First-principles data

When AlLiPt₂ [#139] is calculated with r2SCAN, the interband ε2 (3 eV) is 11 and the interband ε2 (5 eV) is 5.6.
When AgCrF₆Zn [#163] is calculated with HSE06, the calculated least direct gap is 4.64 eV.
We ran r2SCAN+rVV10 on C₆H₇AuN₄ [#2] and found that its mean Bader basin volume (Au) is 29.7 Å³, its mean Bader basin volume (C) is 10.3 Å³, its mean Bader basin volume (N) is 17.0 Å³ and its mean Bader basin volume (H) is 5.2 Å³.
We ran r2SCAN on stibiopalladinite (Pd₅Sb₂) and found that its density is 10.8 g/cm³. When Pd5Sb2 (stibiopalladinite, P63cm) is measured, the density is 10.8 g/cm³ (calculated from X-ray cell).
When In₄PtSr [#51] is calculated with r2SCAN, the nearest neighbours (Pt–In) is 2.65 Å and the nearest neighbours (Sr–Pt) is 3.18 Å.
When Ba2CaCuMo2F14 [C2/c] is calculated with HSE06, the calculated band gap is 2.40 eV.
We ran r2SCAN on Ag₂LaSr [#225] and found that its formation energy is -0.24 eV per atom.
We ran r2SCAN+U on CuV6O15 [P1] and found that its electrons per atom (filled shells, Cu 3d) is 9.3, its band centre from the Fermi level (filled shells, Cu 3d) is -2.18 eV, its electrons per atom (filled shells, V 3d) is 2.9, its band centre from the Fermi level (filled shells, V 3d) is -4.85 eV, its electrons per atom (filled shells, O 2p) is 4.8 and its band centre from the Fermi level (filled shells, O 2p) is -4.36 eV.
When As₂CaFeRh [#119] is calculated with r2SCAN, the formation energy is -0.68 eV per atom.
We ran r2SCAN+rVV10 shifted to the HSE06 gap on BaLa₂Se₄ [#122] and found that its refractive index at 589 nm (across c) is 2.94 and its refractive index at 589 nm (along c) is 2.91.
When CuInSe₄Sn [#82] is calculated with r2SCAN+rVV10, the quadrupole coupling size (In) is 1.06 MHz, the highest NQR line (In) is 0.177 MHz, the field gradient Vzz (Sn) is 0.72 ×10²¹ V/m², the field gradient's asymmetry (Sn) is 0.00, the field gradient Vzz (Se) is -26.2 ×10²¹ V/m² and the field gradient's asymmetry (Se) is 0.79.
We ran r2SCAN on CaO₁₁P₂Ta₂ [#15] and found that its gap slope with pressure is 49.9 meV/GPa, its calculated gap slope with log volume is -4.64 eV, its calculated least direct gap slope with log volume is -4.53 eV and its hydrostatic bulk modulus is 93.1 GPa.
When La₅Sr [#123] is calculated with r2SCAN, the formation energy is 0.01 eV per atom.
We ran r2SCAN on AlGa₂Ge₂PtSc₃ [#38] and found that its mean interband ε2 from 800 to 2500 nm is 21.
We ran r2SCAN on Rh3Ir3Pt [R-3] and found that its volume is 14.1 Å³ per atom.
We ran r2SCAN on La2Au17 [R-3m] and found that its width of hyperbolic range is 0.00 eV and its mean interband ε2 from 800 to 2500 nm is 51.
We ran r2SCAN+rVV10 on As₃SnTe₄Y₈ [#166] and found that its interband ε2 (3 eV) is 8.3 and its interband ε2 (5 eV) is 9.9.
We ran r2SCAN+rVV10 on LaCeSe3 [Pnma] and found that its electrons per atom (filled shells, La 5d) is 1.8, its electrons per atom (filled shells, La 4f) is 0.2, its band centre from the valence band top (filled shells, La 4f) is -2.38 eV, its electrons per atom (filled shells, Ce 5d) is 1.8, its electrons per atom (filled shells, Ce 4f) is 1.2 and its band centre from the valence band top (filled shells, Ce 4f) is -0.24 eV.
When KCu2Mg2V3O12 [C2/c] is calculated with HSE06, the sizes of the largest moments within atomic spheres (Cu) is 0.78 μB.
When AgSb₅ [#65] is calculated with r2SCAN+rVV10, the states at the Fermi level per eV per atom of its element (Ag 4d) is 0.051, the states at the Fermi level per eV per atom of its element (Sb 5s) is 0.049 and the states at the Fermi level per eV per atom of its element (Sb 5p) is 0.35.
We ran r2SCAN on Mg3Al [Pm-3m] and found that its nearest neighbours (Mg–Al) is 3.08 Å and its nearest neighbours (Mg–Mg) is 3.08 Å.
When CaO₅Se₂ [#15] is calculated with r2SCAN, the energy above hull is 14 meV/atom, the cohesive energy is 4.22 eV/atom and the density is 3.62 g/cm³.
When C₁₂H₁₆Br₂CuN₄O₂ [#2] is calculated with r2SCAN+rVV10, the formation energy is -0.18 eV per atom.
We ran r2SCAN+rVV10 shifted to the HSE06 gap on Br₄CuK₂ [#123] and found that its refractive index at 589 nm (across c) is 2.55 and its refractive index at 589 nm (along c) is 1.65.
When AgBPt₂ [#166] is calculated with r2SCAN, the formation energy is -0.12 eV per atom.
When CrPd₅Se [#123] is calculated with r2SCAN, the largest spin moment within a sphere is 3.55 μB.
When Cs₃O₈P₂Pr [#164] is calculated with r2SCAN shifted to the HSE06 gap, the refractive index at 589 nm (across c) is 1.69 and the refractive index at 589 nm (along c) is 1.67.
When CeCsN₄Re [#11] is calculated with r2SCAN, the electron mass (along b) is 13 m_e and the electron mass (at 3° from a) is 25 m_e.
We ran r2SCAN on B₂CaCoFe [#119] and found that its electrons per atom (filled shells, Fe 3d) is 6.9, its band centre from the Fermi level (filled shells, Fe 3d) is -2.23 eV, its electrons per atom (filled shells, Co 3d) is 7.9, its band centre from the Fermi level (filled shells, Co 3d) is -2.34 eV, its electrons per atom (filled shells, B 2p) is 2.7 and its band centre from the Fermi level (filled shells, B 2p) is -3.26 eV.
When Na₂Se₄SnTh [#10] is calculated with r2SCAN+rVV10, the electron density of states mass is 1.3 m_e, the effective density of conduction states at 300 K is 3.6e+19 per cm³, the distance to the next conduction band is 0.47 eV, the hole mass is 0.76 m_e, the hole density of states mass is 2.3 m_e and the effective density of valence states at 300 K is 8.5e+19 per cm³.
We ran r2SCAN+U on Ag₂BaCuF₆ [#14] and found that its formation energy is -2.23 eV per atom.
We ran r2SCAN on AuOTiZr₂ [#123] and found that its field gradient Vzz (Zr) is -1.89 ×10²¹ V/m², its field gradient's asymmetry (Zr) is 0.51, its quadrupole coupling size (Zr) is 8.02 MHz, its highest NQR line (Zr) is 2.30 MHz, its field gradient Vzz (Ti) is -2.33 ×10²¹ V/m² and its field gradient's asymmetry (Ti) is 0.58.